With DFT-PBEsol, we obtain for HfO$_{6}$Pb$_{2}$Ti [I4mm] ((100) in-plane biaxial strain of -1%) a hole mass (harmonic mean over directions) of 0.481 m_e, an energy relative to the unstrained cell of 2.289 meV/atom and a mean in-plane stress, positive in tension of -2.575 GPa.
Calculations on tetragonal H$_{2}$Mg with PBE+D4 yield a hole mass (harmonic mean over directions) of 0.982 m_e.
With DFT-PBEsol, we obtain for Ge$_{3}$O$_{16}$Sn$_{9}$ [C222] a hole mass (harmonic mean over directions) of 1.189 m_e.
With GLLB-SC, we obtain for Al$_{2}$InP$_{3}$ [P3m1] a hole mass (harmonic mean over directions) of 0.349 m_e.